DFT results

crystal, system, method, remark, energy (enthalpy) relative to AbbA BccB stacking [meV per unit cell], perpendicular distance between facing atomic planes of neighbouring layers [Å]
a parallel bilayer of InSe in AbbA AbbA stacking, "under a vertical pressure of 1 GPa, sites lettered from the bottom, anions in capitals", rev-vdW-DF2, not checked against measurements; sensitive to the choice of valence shells, 155.64, 3.577